Computed values

r2SCAN+rVV10 run on YZrRu2 [P4/mmm] finished: bulk modulus = 157 GPa